{"formula": "tetragonal Fe₃Co₂", "sg": "#139", "xc": "DFT (PBEsol)", "magnetization M [μB/atom]": 2.19}
{"formula": "rhombohedral TaAl₅", "sg": "#155", "xc": "r2SCAN meta-GGA", "density of states within about 0.2 eV of the Fermi energy [states/eV per atom]": 0.200}